Calculated properties

[RPBE] CePt4Ga in Cmmm, (010) surface plane: adsorption energy of atomic carbon at the GGA-RPBE level = 2.83 eV, ΔE_CH3* (RPBE) = 0.42 eV, RPBE adsorption energy of C relative to that of CH3 = 2.41 eV
[r²SCAN] Ba2Nb5O9 in P4/mmm, (201) surface plane: γ_surf = 1.54 J/m²